| crystal | symmetry | case | method | remark | result |
|---|---|---|---|---|---|
| GeSi4C5 | P3m1 | - | GFN1-xTB (tight binding) | - | softest optical mode frequency at q = 0 (negative if unstable) 117.4 cm⁻¹ |
| Pt4SiGe3 | Pm | - | DFT-PBEsol | - | d_min(Ge–first shell) 2.484 Å; d_max from Ge to its first coordination shell 2.987 Å |
| Cs2LiFeF6 | P-3m1 | - | DFT-PBE | - | softest optical mode frequency at q = 0 (negative if unstable) 30.49 cm⁻¹ |
| MoW3Se8 | - | nanosheet, fixed MoW3S8 cell | HSEsol | - | ionisation energy 5.49 eV |
| GdCuGa4 | Cmcm | - | PBE+U | - | formation energy per atom -0.38 eV atom⁻¹ |
| NbW2 | Fmmm | - | MACE-MPA-0 (machine-learned potential) | without LO-TO splitting | highest phonon wavenumber at q = 0 (without LO–TO splitting) 221 cm⁻¹ |
| SnSi3O8 | R3m | - | HSE06@PBE | - | theoretical minimum direct band gap 5.160 eV |
| Si3CGe2 | P3m1 | 4 GPa | DFT-PBEsol | - | atomic volume 16.8 Å^3/atom |
| CoAuSn8 | C222 | - | DFT (LDA) | - | atomic volume 22.5 Å^3/atom |
| AuInSTe | R3m | - | DFT-PBE | - | formation energy per atom -0.21 eV atom⁻¹ |
| B4N3As | Pmm2 | - | DFT (LDA) | - | N(E) within ~0.2 eV of E_F 0.056 states/eV per atom |
| Al3As2Sb | P3m1 | fixed Ga3As2Sb cell | vdW-DF-cx | - | theoretical electronic band gap 0.61 eV |
| Mg3CdZn2O6 | P3m1 | - | SevenNet-l3i5 (machine-learned potential) | without LO-TO splitting | highest phonon wavenumber at q = 0 (without LO–TO splitting) 594 cm⁻¹ |
| Y2PbTiO6 | R32 | - | MACE-MPA-0+D3(BJ) (machine-learned potential) | - | formation energy per atom -2.85 eV atom⁻¹ |
| Ga4Sb3As | P-43m | - | PET-OMAD-S (machine-learned potential) | - | formation energy per atom -0.16 eV atom⁻¹ |
| Nb2WMoSe8 | Pmm2 | -1% biaxial strain in the (010) plane | rev-vdW-DF2 | - | atomic volume 20.8 Å^3/atom |